First-principles data

When a Se_Si-Bi_Si pair in diamond cubic silicon (in its lowest form at each charge) is calculated with DD-r²SCAN, the defect relaxation volume in charge state +1 at EF = E_VBM is 18.8 Å^3, the ΔV_rel (q = +1, EF = EC) is 16.0 Å^3, the dE_f/dε_∥ ((001) biaxial strain, tension positive, charge state +1, EF = E_VBM) is -147 meV/%, the minimum ∂E_form/∂ε over orientations, uniaxial tension along [110] with lateral relaxation, charge state +1, Fermi level at Ev is -104 meV/% and the maximum strain derivative of the defect formation energy over orientations, uniaxial tension along [110], charge state +1, Fermi level at the VBM is -33 meV/%.
When CO2 on CO/Ir(211) at a precoverage of 7.3 CO/nm² (1.09 nm² cell) is calculated with optB88-vdW//rev-vdW-DF2 (remark: the same calculation in rev-vdW-DF2 missed its lab check on clean surfaces; the layer rearranges into a lower form than its reference), the adsorption energy E_ads (negative = bound) is -0.33 eV and the adsorption energy difference from the bare surface (positive if weaker) is 0.28 eV.
We ran r2SCAN on C on O's site in wurtzite ZnO (space group P63mc) (net spin 1 μB at charge +3 and 0 μB at charge +2, in a metastable form at charge +3) (remark: one charge is never the lowest (negative U); from an extrapolated curve; such barriers missed their lab check, and real ones can be far lower) and found that its ΔEb for electron capture, q = +3 (classical, from potential energy curves along the configuration coordinate) is 0.04 eV.
When gaseous IrClBr2 (name: dibromochloroiridium) is calculated with G0W0@ωB97X-D3(BJ)//ωB97X-D3(BJ) (remark: not checked against measurements), the ionisation energy of occupied level 19, counted from the highest, degenerate levels grouped is 13.8 eV, the ionisation energy of occupied level 20, counted from the highest, degenerate levels grouped is 14.6 eV, the ionisation energy of occupied level 21, counted from the highest, degenerate levels grouped is 14.9 eV, the ionisation energy of occupied level 22, counted from the highest, degenerate levels grouped is 15.3 eV, the ionisation energy of occupied level 23, counted from the highest, degenerate levels grouped is 24.5 eV and the ionisation energy of occupied level 24, counted from the highest, degenerate levels grouped is 25.5 eV.
When interstitial P in WSi2 (space group I4/mmm) (under 1 bar each of PH3 and H2, if no compound forms) is calculated with r2SCAN (remark: not checked against measurements), the log10 of the phosphorus solubility (atoms per host atom) at 100 °C is -87.9, the log10 of the phosphorus solubility (atoms per host atom) at 400 °C is -48.3 and the log10 of the phosphorus solubility (atoms per host atom) at 800 °C is -29.8.
We ran HSE06-D3//r²SCAN+rVV10 on CoCp2 adsorbed on amorphous Al2O3 with 7.2 F per nm² (coverage 0.90 per nm², intact) (remark: not checked against measurements; one small patch, and a learned potential made the glass; the surface is metastable, as it has a lower form) and found that its adsorption energy (negative if bound) is -1.29 eV.
We ran optB88-vdW//rev-vdW-DF2 on SiH4 adsorbed on the Si-terminated (011) surface of MnP-type RhSi (axes b < a < c) with 15.2 Si per nm² adsorbed beforehand (1.58 nm² cell) (remark: the same calculation in rev-vdW-DF2 missed its lab check on clean surfaces; it binds differently on the clean surface) and found that its adsorption energy difference from the bare surface (positive if weaker) is 0.02 eV.
We ran ωB97M-V/SMD//B3LYP-D4 with no outer waters on [Sc(H3SiO4)2(H2O)4]+ (solvent: water) (octahedral, singlet, ligand bound by 2 O, protonated at O ×6; ligand, in any protonation state: silicate) and found that its energy of the highest occupied molecular orbital is -10.863 eV, its energy of the lowest unoccupied molecular orbital (which may be diffuse) is 0.275 eV, its solvation free energy (continuum model) is -526.9 kJ/mol and its dipole moment μ about the centre of mass is 31.74 D.
We ran HISS on an undercoordinated C atom with three Si neighbours near the interface of 4H-SiC/SiO2 on the polar faces of the 4H-SiC (0.8 Å into the 4H-SiC from interface 2, the C face, (000-1), of 4H-SiC against SiO2, total charge -1, reaction: C-H + H in a bond of the channel → bare C + H2) (remark: one path at one site in one model; the bonds that change differ from those named; more than one step, with one saddle converged; only one step of a longer route, starting from an intermediate; the bond breaks after this top; the same calculation in HSE06 missed its lab check) and found that its energy of the transition state relative to the neutral dangling bond alone, H2 in the gas and an electron at the conduction edge of 4H-SiC is 0.98 eV.
When CH2N* → CH2* + N* on the Ni/Si-terminated NiSi(010) surface (lattice parameters b < a < c) is calculated with rev-vdW-DF2 (remark: this method missed its lab check), the activation energy (Ea) relative to the adsorbed reactant state is 1.33 eV.
When vacancy-mediated migration of palladium in tantalum disilicide (space group P6222, no. 180) (on Ta's site, paired with a vacancy of Ta) is calculated with RPBE on r²SCAN geometries (remark: the same calculation in r2SCAN missed its lab check; an upper bound), the activation energy of diffusion at a fixed vacancy concentration is 4.97 eV.
When Y on C's site in Si2CN4 (space group Aea2) is calculated with HSE06 (remark: not checked against measurements), the zero-phonon line energy E_ZPL for capture of an electron by the defect with charge 0 is 3.25 eV, the relaxation energy for electron capture in charge state 0 is 1.50 eV, the vertical emission energy for radiative electron capture by the 0 state is 1.75 eV and the spectral width of the emission at T = 300 K (e⁻ capture, initial q = 0) is 0.78 eV.